Simulation summary

With HSE06, we obtain for the nitrogen-nitrogen pair (N_O–N_O) in cassiterite (SnO2) (charge +2, spin 1, about C1 symmetry, nucleus: N with 1 N at 1.28 Å and 3 Sn at 2.24 to 2.41 Å, part of the defect, 1.28 Å from the atom with the most spin) a ¹⁴N isotropic hyperfine coupling constant of 10.4 MHz, a ¹⁴N anisotropic hyperfine constant b (A∥ = a + 2b) of 12.0 MHz, a ¹⁴N quadrupole coupling constant e²qQ/h of 1.15 MHz, a ηQ of 0.45, a local spin population from Voronoi analysis of 0.755 electrons and a Ns↑ − Ns↓ in the atom's PAW sphere of 0.016 electrons.
With r2SCAN, we obtain for Ru_Ni at the CSL interface between NiAl(110) and bcc Ta(110) (areal solute density 1/0.70 nm⁻², commensurate 2:3 surface cells, θ = 0°, ε(Ta) = 0.1%, 0.1%) (remark: this method missed its lab check; an idealized interface, with no sites tried inside the Ta; the conductor would break within itself first) a Rice-Wang ΔW_sep per solute, solute retained on the cleaved Ta surface (< 0 embrittling) of 1.13 eV and a segregation-induced change in ideal work of fracture per unit area, solute ending up on the Ta fracture surface of 0.26 J/m².
With LAK on r2SCAN geometries, we obtain for an O atom (bonded to 2 Ga and 1 Zn; 2.73 Å from the defect) at interstitial H (charge -1; as a hydroxyl; nearest metals Ga at 2.4 Å, Zn at 2.4 Å, In at 2.7 Å, Ga at 3.0 Å and Ga at 3.0 Å) in amorphous mixed oxide of indium, gallium and zinc in the atomic proportions 1:3:2 (remark: such values missed their lab check; a learned potential made the glass; metals trap two of the electrons, and in HSE06 such forms are almost never as stable as charge +1) a NQCC C_Q for ¹⁷O of -4.28 MHz.
Calculations on the gallium-hafnium pair (Ga_Al–Hf_Al) in α-Al2O3 (R-3c) (energetically preferred configuration in each charge state) with r2SCAN (remark: not checked against measurements) yield a charge-state +1 relaxation volume, Fermi level pinned to the valence band edge of 13.2 Å³, a relaxation volume ΔV_rel of the +1 charge state, Fermi energy at the conduction band edge of 21.2 Å³, a dE_f/dε_∥ ((001) biaxial strain, tension positive, charge state +1, EF = E_VBM) of -287 meV/% and a dE_f/dε (uniaxial stress ∥ [100], tensile ε > 0, q = +1, EF = E_VBM) of -101 meV/%.
With HSE06-D3(BJ)//r2SCAN+rVV10, we obtain for the reaction N2H4 → NHNH2* + H* (dissociative adsorption) on uncovered InAs(110) surface (1.57 nm² slab cell) (remark: not checked against measurements) a reactant adsorption energy (negative if bound) of -1.25 eV, an E(product) − E(separated reactants) of 0.66 eV and a reaction energy at the most stable site found, from separated reactants to product of -0.26 eV.
Calculations on an interstitial Ir atom in a-SiOₓ (x = 1.5) (defect charge 0, ensemble average over cells) with DD-PBE0 on r2SCAN geometries (remark: not checked against measurements; the glass is a bond-switching model; may be too low, as a lower state was found) yield an energy barrier to migrate 10 Å from the most stable site of 3.84 eV.
Calculations on the reaction O-H* + Sn(iPr)(NMe2)3 → O-Sn(iPr)(NMe2)2* + HNMe2 (first ligand exchange) on hydroxyl-terminated β-Ga2O3(010), 5.8 terminal OH and 5.8 bridging OH per nm² (1.37 nm² slab cell) with HSE06-D3(BJ)//r2SCAN+rVV10 (remark: not checked against measurements) yield a reactant adsorption energy (negative if bound) of -1.36 eV, a reaction energy after desorption of the gaseous product, relative to the separated reactants of -1.38 eV, a reaction energy at the most stable site found, from separated reactants to separated products of -1.39 eV, an energy of reaction from isolated reactants to adsorbed products, before any product desorbs of -1.62 eV and an E_des (product) of 0.23 eV.
Calculations on a surface Ta atom (bonded to H and 10 Ta, and to N of the adsorbate; 0.1 Å above the adsorbate-free surface's top heavy atom) beside the adsorbed product of the step NH2* → NH* + H* (earlier: NH2 is adsorbed alone) on pristine Ta(110) (adsorbate coverage of 0.81 per nm²) with r2SCAN on r2SCAN+rVV10 geometries (remark: the product may have lower forms) yield an initial-state Bader charge of Ta (no core hole) of 0.35 e and a net Bader charge of the core-ionized tantalum atom, core-hole charge included of -0.34 e.